- Ca2BaS3 in P-3m1, same cell size and shape as BaSr2S3: GW (G0W0 from PBE) computed energy band gap 3.8 eV
- PtTe2, sheet, +2.25% uniaxial strain along a shortest lattice vector, other dimensions held: GGA-PBE average nearest-neighbor distance 2.717 angstrom, thickness between the outermost atoms 2.750 angstrom, d_min(Te–first shell) 2.717 angstrom, maximum first-shell Te–neighbour separation r_max 2.732 angstrom
- ordered AlP0.5As0.5 in P-4m2: GFN1-xTB (tight binding) bulk modulus B 69 GPa
- WC-type HfS in P-6m2: GGA-PBEsol (remark: without LO-TO splitting) highest phonon wavenumber at q = 0 (without LO–TO splitting) 324 cm^-1
- Hf4CrN5 in I4/m, -2% biaxial strain in the (001) plane: GGA-PBEsol cell volume per atom 11 Å³ per atom
- Pb4S3Se in Pmmm, -1.2% biaxial strain in the (001) plane: r²SCAN computed energy band gap 0.5 eV
- InZr2C MAX phase, under biaxial strain of +3% in the (0001) plane: DFT-LDA cell volume per atom 18 Å³ per atom
- Hf5CN4 in I4/m, same cell size and shape as Ti5CN4: GGA-PBE D(E_F) 0.194 states/eV per atom
- NiCu2Ir in P3m1: GGA-PBE formation enthalpy 0.1 eV/atom
- HfSSe in P3m1, under biaxial strain of +1.5% in the (0001) plane: DFT-LDA strain energy 4.763 meV atom⁻¹, mean in-plane stress (negative in compression) 2.304 GPa
- ScZnAlC2 in P-4m2, at 8 GPa: GGA-PBEsol cell volume per atom 12 Å³ per atom
- InGa2Bi3 in P3m1, +2.25% biaxial strain in the (10-10) plane: DFT-LDA density of states within about 0.2 eV of the Fermi energy 0.157 states/eV per atom
- PbZrBa2O6 in Fm-3m: GGA-PBEsol bulk modulus B 142 GPa
- GeHfO3 in Pm-3m, same cell size and shape as GeTiO3: SevenNet-0 (machine-learned potential) lowest optical phonon frequency at Γ (imaginary shown as negative) -307.5 cm^-1
- TaLaSn2O6 in C2/m: GGA-PBE m_e* 0.41 m0
- InGaAl2N4 in P-42m: GW (G0W0 from PBE) computed smallest direct gap 3.073 eV